## adsorbate-free anatase TiO2(101), ordered monolayer of the phosphonic acid C11H26NO3P (R-PO(OH)2 → RPO3H* + H*, R = 11-aminoundecyl, H* on a surface anion), molecules packed at 2.58 per nm², 1 to a cell
BEEF-vdW on rev-vdW-DF2 geometries results
remark: not checked against measurements
per-molecule reaction energy ΔEr (from the uncoated surface and gaseous reactant, ΔEr < 0 favorable): -2.41 eV